Calculated properties

Calculations on a freestanding sheet of Sn2GeSe6 (space group #162) (1 layer) with PBE yield an ionization energy of 5.8 eV.
Calculations on a Ge dopant on a Ti site (Ge_Ti) in titanium(IV) oxide (space group #227) (1 in 8) with PET-OMat-S (machine-learned potential) yield a substitution energy of 4.2 eV.